When the cleavage of the Si–Si bond in the Si cluster model SiF<sub>3</sub>-SiH(SiH<sub>3</sub>)<sub>2</sub> by aqueous OH⁻ (explicit solvation by 3 further H2O, 1 mol dm⁻³ etchant, by an associative mechanism) is calculated with PBE0-D3(BJ)/SMD//B3LYP-D4 (remark: this method missed its lab check), the ΔG‡ at 25 °C (maximum rise in G from the reactants or any prior minimum) is 51.4 kJ mol⁻¹ and the log10 of the Eyring rate constant per bond (s⁻¹) at 25 °C and 1 M etchant is 3.8.

When the point defect Rh<sub>Ga</sub> in 3C-gallium(III) phosphide (spin state with total moment 3 μB for defect charge -1 and 2 μB for defect charge -2) is calculated with HISS (remark: this method missed its lab check), the double acceptor level (-1/-2) above E<sub>v</sub> is 2.06 eV and the double acceptor level (-1/-2) below E<sub>c</sub> is 0.48 eV.

We ran DFT-r2SCAN on the scandium-containing Σ = 3 (110) twist boundary in body-centred cubic Mo (solute in place of Mo, solute density per area 2.37 nm⁻²) (remark: the solute's site lies off the boundary plane; the solute changed the boundary's structure) and found that its minimum Sc-Mo distance is 2.71 Å, its Sc solute Bader net charge is 1.35 e and its solute-induced expansion normal to the boundary (relative to the clean boundary) is 0.05 Å.

We ran RPBE//r²SCAN+rVV10 on the reaction O-H* + HfCp2Cl2 → O-Hf(C5H5)2Cl* + HCl (first ligand exchange) on α-cristobalite SiO2(101) with 4.9 single silanols per nm² (1.63 nm² cell) (remark: r2SCAN+rVV10 missed its lab check on barriers) and found that its activation barrier, largest rise from a minimum to a saddle is 1.14 eV, its transition-state energy relative to the separated reactants is 1.24 eV and its reverse activation energy, taken as the largest rise from a minimum to a saddle point is 0.67 eV.

When Rh impurity in niobium disilicide in P6<sub>2</sub>22, No. 180 (chemical potentials bounded by the elemental phases or spontaneous vacancy formation, competing compounds not considered) is calculated with optB86b-vdW on r²SCAN geometries (remark: the same calculation in r2SCAN missed its lab check), the activation energy for Si-vacancy-mediated diffusion at equilibrium under Nb-rich conditions, referenced to the most stable site is 2.08 eV and the equilibrium activation energy Q for diffusion via Si vacancies in the Si-rich limit, measured from its lowest-energy site is 4.60 eV.

When an O vacancy in amorphous In-Ga-Sn-Zn oxide (In:Ga:Sn:Zn = 2:1:1:2) is calculated with HISS (remark: a learned potential made the glass; not checked against measurements), the std. dev. over sites of the lowest single-hop barrier for the vacancy to move, charge +2 is 0.33 eV.

When gaseous nacnac (name: the neutral radical of the N,N'-dimethyl-2,4-pentanediiminato ligand) is calculated with G0W0@ωB97X-D3(BJ)//ωB97X-D3(BJ) (remark: not checked against measurements), the negative of the energy of occupied level 1 relative to vacuum, counted from the highest, degenerate levels grouped is 8.0 eV, the negative of the energy of occupied level 2 relative to vacuum, counted from the highest, degenerate levels grouped is 9.2 eV, the negative of the energy of occupied level 3 relative to vacuum, counted from the highest, degenerate levels grouped is 9.4 eV, the negative of the energy of occupied level 4 relative to vacuum, counted from the highest, degenerate levels grouped is 9.6 eV, the negative of the energy of occupied level 5 relative to vacuum, counted from the highest, degenerate levels grouped is 9.9 eV and the negative of the energy of occupied level 6 relative to vacuum, counted from the highest, degenerate levels grouped is 10.7 eV.

We ran r²SCAN+rVV10//rev-vdW-DF2 on the elementary step *MoOBr<sub>2</sub> → *MoOBr + *Br on tetragonal-phase MoSi<sub>2</sub>(110) with mixed Mo/Si termination (remark: this method puts whole depositions too far uphill) and found that its surface reaction energy ΔE, each adsorbate in its own cell is 0.19 eV.